Simulation summary

## MgZn3S4 [P3m1], +1.5% biaxial strain in the (0001) plane, other dimensions held
PET-OMat-S (machine-learned potential) results
energy relative to the unstrained cell: 4.313 meV/atom
mean in-plane stress, positive in tension: 2.139 GPa